{"compound": "an O vacancy in amorphous InGaZnO4 (cooled at 3 K/ps)", "method": "DD-PBE0", "remark": "a learned potential made the glass; not checked against measurements; some of its traps are shallow in r2SCAN, and may ionise in a larger cell", "standard deviation over samples of the transition level (+2/0, between each charge's most stable site) [eV]": 0.17}
{"compound": "oxygen vacancy in amorphous gallium–zinc oxide (Ga:Zn atomic ratio 1:2)", "method": "HSE06 (relaxed in HSE06)", "remark": "a learned potential made the glass; not checked against measurements; the RPA puts such levels lower in energy", "standard deviation over samples of the transition level (+2/0, between each charge's most stable site) [eV]": 0.17}
{"compound": "interstitial H in amorphous In-Ga-Zn oxide (In:Ga:Zn = 1:4:1)", "method": "HSE06 hybrid DFT", "remark": "a learned potential made the glass; not checked against measurements; the RPA puts such levels lower in energy", "standard deviation over samples of the transition level (+1/-1, between each charge's most stable site, counting only the hydride at -1) [eV]": 0.19}
{"compound": "oxygen vacancy in amorphous In–Ga–Zn–O (In:Ga:Zn = 2:1:3)", "method": "HSE06 hybrid DFT", "remark": "a learned potential made the glass; not checked against measurements; the RPA puts such levels lower in energy; some of its traps are shallow in r2SCAN, and may ionise in a larger cell", "standard deviation over samples of the transition level (+2/0, between each charge's most stable site) [eV]": 0.17}
{"compound": "hydrogen interstitial defect in a-In-Zn-O, In/Zn = 1/5", "method": "HISS", "remark": "a learned potential made the glass; not checked against measurements", "standard deviation over samples of the transition level (+1/-1, between each charge's most stable site, counting only the hydride at -1) [eV]": 0.23}
{"compound": "oxygen vacancy in amorphous gallium–zinc oxide (Ga:Zn atomic ratio 1:5)", "method": "HSE06 (relaxed in HSE06)", "remark": "a learned potential made the glass; not checked against measurements; the RPA puts such levels lower in energy", "standard deviation over samples of the transition level (+2/0, between each charge's most stable site) [eV]": 0.14}
{"compound": "interstitial H in amorphous In-Ga-Zn oxide (In:Ga:Zn = 4:1:1)", "method": "HSE06 hybrid DFT", "remark": "a learned potential made the glass; not checked against measurements; the RPA puts such levels lower in energy; some of its traps are shallow in r2SCAN, and may ionise in a larger cell", "standard deviation over samples of the transition level (+1/-1, between each charge's most stable site) [eV]": 0.11}